Within at 0 K, r2SCAN+rVV10, AlAgGeSe<sub>4</sub> in I-4 is found to have a largest linear electro-optic coefficient at constant strain of 5.78 pm/V, a largest product of refractive index cubed and clamped Pockels coefficient of 98.4 pm/V and a constant-strain n³r normalised by the permittivity along the field for the most favourable direction of 11.05 pm/V.
TiLaSbO<sub>6</sub> in P312 was studied in at 0 K, r2SCAN, where its largest linear electro-optic coefficient at constant strain equals 3.82 pm/V, its clamped n³r along the optimal direction equals 34.5 pm/V and its maximum clamped n³r/ε (ε along the applied field) equals 1.53 pm/V.